1. an O vacancy with added H near the interface of Si4O5N2 on Si(001), 0.6 Å into the Si from interface 2: HSE06 hybrid DFT (remark: one site in one model; this method missed its lab check) transition level above valence band of Si (0/-1) 1.03 eV
2. oxygen vacancy near the HfSiO4/Si(001) interface, in a-HfSiO4 at a distance of 2.7 Å from interface 1, where the upper Si(001) surface meets HfSiO4, position coordinated to 2 Hf and 1 Si: r2SCAN meta-GGA (remark: one site in one model; includes a wider rearrangement of the stack; not converged with the cell's size; a lower structure may be missing; the same calculation in HSE06 missed its lab check) transition level above valence band of Si (+2/0) 0.51 eV
3. an O vacancy near the interface of SiO2 on Si(110), 2.4 Å into the amorphous SiO2 from interface 1, at a site bonded to 2 Si: HISS (remark: one site in one model; one charge is only metastable; the same calculation in HSE06 missed its lab check) transition level above valence band of Si (+1/0) -2.10 eV